LaHgAl3 in I4mm; AM05; ΔHf -0.48 eV/atom
BiIn3Se3Te3, sheet; DFT (PBEsol); ΔHf -0.31 eV/atom
Rb4NCl in C2/m; DFT (PBEsol); ΔHf -0.32 eV/atom
rhombohedral CaMn2As2O8 in R-3, no. 148; PBE+U; ΔHf -2.12 eV/atom
rhombohedral ordered Mg0.5Zn0.5O in R-3m, no. 166; WC (remark: doubtful: it includes the strain energy of another functional's geometry); ΔHf -2.07 eV/atom
trigonal NbSnS3Se in P3m1, no. 156; optB88-vdW (remark: doubtful: it includes the strain energy of another functional's geometry); ΔHf -0.58 eV/atom
cubic V-Co-Ni-Sn compound V4Co3Ni5Sn4 in P-43m, no. 215; SevenNet-0 (machine-learned potential); ΔHf -0.14 eV/atom
orthorhombic MnNiZn2Te4 (manganese nickel zinc telluride) in Pmm2, no. 25; DFT (PBEsol) (remark: doubtful: it includes the strain energy of another functional's geometry); ΔHf -0.12 eV/atom
orthorhombic Pd-Fe compound PdFe3 in Cmmm, no. 65; DFT (PBEsol); ΔHf 0.12 eV/atom
ZrSnS3Se in P3m1; optB86b-vdW (remark: doubtful: it includes the strain energy of another functional's geometry); ΔHf -1.09 eV/atom
W3NbGeSi7 in Imm2; DFT (PBE) (remark: doubtful: it includes the strain energy of another functional's geometry); ΔHf -0.32 eV/atom
orthorhombic Nb2WMoS8 (niobium tungsten molybdenum sulfide) in Pmm2, no. 25; rev-vdW-DF2; ΔHf -1.10 eV/atom
KYHf2O6 in P4/mmm; MACE-MPA-0 (machine-learned potential); ΔHf -3.33 eV/atom
SnGaSbTe4, two-dimensional crystal; DFT (PBE); ΔHf -0.16 eV/atom
tetragonal AgBiOTe in P4/nmm, no. 129; SevenNet-l3i5 (machine-learned potential); ΔHf -0.59 eV/atom
trigonal TaVCrC (tantalum vanadium chromium carbide) in P-3m1, no. 164; DFT (PBE) (remark: doubtful: it includes the strain energy of another functional's geometry); ΔHf -0.06 eV/atom
rhombohedral TlSbPF in R3m, no. 160; rev-vdW-DF2; ΔHf -0.78 eV/atom
tetragonal KLaNb2O6 (potassium lanthanum niobium oxide) in P4/mmm, no. 123; SCAN (remark: doubtful: it includes the strain energy of another functional's geometry); ΔHf -2.96 eV/atom
tetragonal Ba2Zn3As2O2 in I4/mmm, no. 139; SevenNet-0 (machine-learned potential); ΔHf -1.30 eV/atom
orthorhombic Mg-Hf-Nb compound MgHf2Nb in Pmm2, no. 25; DFT (PBEsol); ΔHf 0.20 eV/atom
LaSc2S4Cl in P4/mmm; PET-MAD-S 1.6 (machine-learned potential); ΔHf -2.23 eV/atom
monoclinic Ta2Nb2VN5 (tantalum niobium vanadium nitride) in C2/m, no. 12; PET-OMAD-S (machine-learned potential); ΔHf -1.15 eV/atom
trigonal ordered Al0.5Ga0.5Bi in P3m1, no. 156; DFT (PBE); ΔHf 0.05 eV/atom
tetragonal HfSnO4 (hafnium tin oxide) in P-42_1m, no. 113; DFT (PBE); ΔHf -2.57 eV/atom
monoclinic Ga2AlN3 (gallium aluminum nitride) in C2/c, no. 15; MACE-MPA-0 (machine-learned potential); ΔHf -0.42 eV/atom
C15 TiCo2; DFT (PBEsol) (remark: doubtful); ΔHf -0.35 eV/atom
monoclinic ordered CoGe0.5Si0.5 in P2_1, no. 4; DFT-LDA (remark: doubtful: it includes the strain energy of another functional's geometry); ΔHf -0.50 eV/atom
orthorhombic SnNbGe2 (tin niobium germanide) in Pmm2, no. 25; DFT (PBEsol); ΔHf 0.41 eV/atom
orthorhombic CaBaZr2O6 (calcium barium zirconium oxide) in Amm2, no. 38; DFT (PBE); ΔHf -3.25 eV/atom
Hf8Al2C3N3 in P3m1; DFT (PBE); ΔHf -1.18 eV/atom
orthorhombic BaSnHf2O6 (barium tin hafnium oxide) in Pmm2, no. 25; r2SCAN meta-GGA; ΔHf -3.25 eV/atom
orthorhombic BaCaRu2O6 (barium calcium ruthenium oxide) in Imm2, no. 44; SevenNet-0 (machine-learned potential); ΔHf -1.76 eV/atom